DFT results

scalar-relativistic CCSD(T) predicts that the gallium–iodine neutral-atom pair in isolation (ΔE = E$_{pair}$ − ΣE_atom, lowest electronic state identified) (remark: not checked against measurements) has a V(r = 0.7 Å) of 788.2 eV, a V(r = 0.8 Å) of 479.5 eV, a V(r = 0.9 Å) of 291.9 eV, a V(r = 1 Å) of 180.7 eV, a V(r = 1.1 Å) of 114.7 eV and a V(r = 1.2 Å) of 74.47 eV.
DFT (r2SCAN) gives P$_{\mathrm{In}}$ in c-In$_2$O$_3$ (charge +2, C2 symmetry, local vibrational mode: the highest of 4) a proportion of the vibrational mode's kinetic energy localised on the phosphorus of the defect of 0.49, a fractional contribution to the mode's kinetic energy from the larger contributor of 2 oxygen atoms 1.56 Å from the defect's phosphorus of 0.24, a proportion of the vibrational mode's kinetic energy carried by an O neighbour 1.56 Å away from the P of the defect (lesser share of 2 such neighbours) of 0.24 and an angle of the mode eigenvector to a ⟨110⟩ axis at the defect's phosphorus atom of 5 °.
r²SCAN+rVV10 gives Ir adatom on a free-standing 1T-HfSe$_2$ monolayer containing a single top-layer Se vacancy (remark: this method missed its lab check; may not be converged) an energy at the penetration transition state, referenced to the free atom of -5.74 eV, a transition-state energy for passing through the sheet, relative to bulk Ir of 1.84 eV and a ΔE$_{TS}$ for passing through the sheet (ref. adatom on pristine sheet) of -0.86 eV.
DFT (r2SCAN) gives a Zn atom (bonded to 4 O at 1.91 to 2.06 Å) in amorphous In-Zn oxide (In:Zn = 1:1) (defect-free, quenched sample 2) (remark: such values missed their lab check; a learned potential made the glass) a ⁶⁷Zn quadrupolar coupling constant C_Q of -12.9 MHz and an asymmetry parameter of the nuclear quadrupole interaction of 0.75.